Simulation summary

Task: estimate the PBEsol ΔSCF on r2SCAN+rVV10 geometries result for a surface Ni atom (bonded to 4 Si, and to 2 C of the adsorbate; 0.1 Å above the adsorbate-free surface's top heavy atom) beside intact adsorbed Ru(EtCp)2 on bare NiSi(010), in the setting Pnma, whose b is the shortest axis (coverage 0.44 per nm²) (remark: its lab check passed, but had no case like this; the thin slab distorts; the surface is metastable, as it has a lower form; partly dissociated, with a bond stretched by over 18%).
Answer: Ni 2p3/2 CLS relative to the substrate component -0.71 eV